Simulation summary

compound; space group; system; functional; enthalpy of formation [eV atom⁻¹]
ZrPtS₃Se; -; two-dimensional crystal; DFT-LDA; -0.94
CoNiGeSi; No. 99; -; DFT-LDA; -0.40
Pb3HfZr2O9; Cmmm; -; MACE-MPA-0 (machine-learned potential); -2.59
Sr2FeP2O8; C2/m; -; PBE+U; -3.00